First-principles data

TASK gives N on O's site with added H near the interface of amorphous Al2O3 on amorphous In3GaZn2O8 (0.1 Å into the amorphous In3GaZn2O8 from interface 1) (remark: one site in one model; a metastable level in HSE06; the glass itself may hold the carrier; includes a wider rearrangement of the stack; the same calculation in HSE06 missed its lab check) a (+2/+1) charge transition level above the a-In3GaZn2O8 VBM of 1.46 eV.
optB86b-vdW on r2SCAN geometries gives In dissolved in cubic RuTi (space group Pm-3m) (element-rich limits at μi = μi(pure element) or where a vacancy formation energy reaches zero, other compounds neglected) (remark: the same calculation in r2SCAN missed its lab check; this route is in doubt) an equilibrium Ea for Ru-vacancy-assisted diffusion from the ground-state site, Ru-rich of 8.99 eV, an equilibrium activation energy Q for diffusion via Ti vacancies in the Ru-rich limit, measured from its lowest-energy site of 4.59 eV, an equilibrium activation energy Q for diffusion via Ru vacancies in the Ti-rich limit, measured from its lowest-energy site of 5.03 eV and an equilibrium Ea for Ti-vacancy-assisted diffusion from the ground-state site, Ti-rich of 6.74 eV.
r²SCAN predicts that an O atom (bonded to 3 In and 1 Ga; to 2 In and 1 Zn without the defect; 3.96 Å from the defect) at an O vacancy (charge +2; the missing O was bonded to 1 In and 2 Ga; nearest metals In at 1.9 Å, Ga at 2.2 Å, Ga at 2.7 Å, Ga at 3.4 Å and Ga at 3.5 Å) in amorphous InGaZnO_x (In/Ga/Zn molar ratio 3/2/1) (remark: such values missed their lab check; a learned potential made the glass; includes a lasting rearrangement of the glass; the sign means little, as η is near 1) has a ¹⁷O quadrupolar coupling constant C_Q of 2.13 MHz and an asymmetry parameter of the nuclear quadrupole interaction of 0.94.
RPBE ΔSCF on r2SCAN+rVV10 geometries gives a surface Co atom (bonded to 9 Co, and to C of the adsorbate; level with the adsorbate-free surface's top heavy atom) beside intact adsorbed benzotriazole on adsorbate-free Co (0001) facet (areal coverage of 1.19 per square nanometer) (remark: its lab check passed, but had no case like this; its calibration, in a metal, may not carry over; about the mean of a spin-split line) a Co 2p3/2 core-level binding energy relative to EF (calibrated against one experimental peak) of 778.11 eV.